Calculated properties

DFT-HSE06 predicts that a tantalum-for-calcium substitution (10-fold site) in Ca3SiO in Imma (on 1 of 18 sublattice sites) (remark: doubtful: it includes the strain energy of another functional's geometry) has a substitution energy of 3.67 eV.